Calculated properties

According to r2SCAN + Landauer transport, Ag at the Σ5 (210)[001] symmetric tilt grain boundary of Cu (fcc) (substitutional (Cu replaced), solute loading 3.5 atoms per nm²) (remark: this method missed its lab check on pure metals' clean boundaries) has a ΔRA relative to the clean boundary of 0.049 fΩ m², a specific resistance of 0.191 fΩ m², an average electron reflection coefficient of 18.1 % and a Landauer conductance per unit area of 0.9478 ×10¹⁵ S/m².

At the PBEsol + Landauer transport level, O atom occupying an interstitial site at the asymmetric Σ23 (5 -14 3)/(-5 -13 6) interface between bcc Mo grains misoriented by 40.5° (stability rank 1 (of 86 sites, from the most stable down) by ML interatomic potential, 0.66 solute atoms per nm² of area) (remark: the same calculation in r2SCAN missed its lab check on pure metals' clean boundaries) shows a ΔRA relative to the clean boundary of 0.018 fΩ m², a specific resistance of 0.909 fΩ m², an average probability that an electron coming from the (5 -14 3) grain is reflected of 53.6 %, an average probability that an electron coming from the (-5 -13 6) grain is reflected of 53.0 % and a Landauer conductance per unit area of 0.5864 ×10¹⁵ S/m².

At the r2SCAN + Landauer transport level, Ti substituting for Si at the (112)[1-10] symmetric tilt grain boundary in C11b MoSi2 (1.22 solute atoms per nm²) (remark: this method missed its lab check on pure metals' clean boundaries; may not be converged; sensitive to the cell, as the crystal has few channels) shows a ΔRA relative to the clean boundary of -1.9 fΩ m², a specific resistance of 12.9 fΩ m², an average electron reflection coefficient of 62.6 % and a Landauer conductance per unit area of 0.04854 ×10¹⁵ S/m².

At the PBEsol + Landauer transport level, interstitial B solute at the Σ5 symmetric tilt grain boundary with boundary plane (210) and tilt axis [001] in L1_2-structured Al3Sc (solute coverage 0.89 atoms/nm²) (remark: the same calculation in r2SCAN missed its lab check on pure metals' clean boundaries; may not be converged) shows a ΔRA relative to the clean boundary of 0.21 fΩ m², a specific resistance of 1.69 fΩ m², an average electron reflection coefficient of 49.5 % and a Landauer conductance per unit area of 0.2924 ×10¹⁵ S/m².

At the PBEsol with spin–orbit coupling + Landauer transport level, the B impurity in a Σ3 [1-10](112) symmetric tilt boundary of FCC Ir (interstitial site, solute coverage 1.38 atoms/nm²) (remark: the same calculation in r2SCAN missed its lab check on pure metals' clean boundaries; may not be converged) shows a ΔRA relative to the clean boundary of -0.028 fΩ m², a specific resistance of 0.573 fΩ m², an average electron reflection coefficient of 52.2 % and a Landauer conductance per unit area of 0.9096 ×10¹⁵ S/m².

At the PBEsol + Landauer transport level, Mn at the grain boundary of a Σ5 (001) twist bicrystal of fcc Rh (substitutional (Rh replaced), solute loading 2.77 atoms per nm²) (remark: the same calculation in r2SCAN missed its lab check on pure metals' clean boundaries; what a magnetic solute adds depends strongly on the functional; may not be converged) shows a ΔRA relative to the clean boundary of 0.085 fΩ m², a specific resistance of 0.506 fΩ m², an average electron reflection coefficient of 54.4 % and a Landauer conductance per unit area of 1.076 ×10¹⁵ S/m².

At the PBEsol + Landauer transport level, Co at the (10-12)[1-210] symmetric tilt boundary in hexagonal close-packed Ru (substitutional (Ru replaced), solute loading 2.92 atoms per nm²) (remark: the same calculation in r2SCAN missed its lab check on pure metals' clean boundaries; what a magnetic solute adds depends strongly on the functional; the functionals differ on the solute's moment; may not be converged; its magnetic state is unsure) shows a ΔRA relative to the clean boundary of -0.045 fΩ m², a specific resistance of 0.499 fΩ m², an average electron reflection coefficient of 46.3 % and a Landauer conductance per unit area of 0.9281 ×10¹⁵ S/m².

According to r2SCAN + Landauer transport, Σ3 (112)[1-10] symmetric tilt grain boundary of CsCl-structured RuAl with substitutional Ni on Al sites (solute coverage 1.15 atoms/nm²) (remark: this method missed its lab check on pure metals' clean boundaries; a lower, rearranged form isn't counted; may not be converged) has a ΔRA relative to the clean boundary of 0.121 fΩ m², a specific resistance of 0.777 fΩ m², an average electron reflection coefficient of 51.4 % and a Landauer conductance per unit area of 0.6616 ×10¹⁵ S/m².

According to r2SCAN + Landauer transport, Ag on the Ti sublattice at the (011) twin in C54 TiSi2 (solute loading 3.53 atoms nm⁻², a the shortest axis, c the longest) (remark: this method missed its lab check on pure metals' clean boundaries; may not be converged) has a ΔRA relative to the clean boundary of 3 fΩ m², a specific resistance of 3.83 fΩ m², an average electron reflection coefficient of 70.1 % and a Landauer conductance per unit area of 0.1831 ×10¹⁵ S/m².

According to LAK + Landauer transport, the interstitially C-doped Σ17 (1 -5 5)/(-7 -1 1) asymmetric GB (61.9°) in CoSi2 (C1, fluorite) (stability rank 3 (of 107 sites, from the most stable down) by ML interatomic potential, 0.99 solute atoms per nm² of area) (remark: the same calculation in r2SCAN missed its lab check on pure metals' clean boundaries; may depend on the cell's size; may not be converged) has a ΔRA relative to the clean boundary of 0.19 fΩ m², a specific resistance of 3.28 fΩ m², an average probability that an electron coming from the (1 -5 5) grain is reflected of 72.3 %, an average probability that an electron coming from the (-7 -1 1) grain is reflected of 71.9 % and a Landauer conductance per unit area of 0.2201 ×10¹⁵ S/m².

According to r2SCAN + Landauer transport, W_Al substitution at the (101)[010] STGB in θ-CuAl2 (solute coverage 1.08 atoms/nm²) (remark: this method missed its lab check on pure metals' clean boundaries; a lower structure of the clean boundary exists; may not be converged) has a ΔRA relative to the clean boundary of 0.188 fΩ m², a specific resistance of 0.857 fΩ m², an average electron reflection coefficient of 45.6 % and a Landauer conductance per unit area of 0.5319 ×10¹⁵ S/m².

At the r2SCAN + Landauer transport level, the Σ9 (221)[1-10] symmetric tilt CSL boundary in a bicrystal of CsCl-type NiAl with carbon in interstitial boundary sites (solute coverage 4.06 atoms/nm²) (remark: this method missed its lab check on pure metals' clean boundaries; a lower structure may exist; may not be converged) shows a ΔRA relative to the clean boundary of 0.1 fΩ m², a specific resistance of 1.22 fΩ m², an average electron reflection coefficient of 56.3 % and a Landauer conductance per unit area of 0.4625 ×10¹⁵ S/m².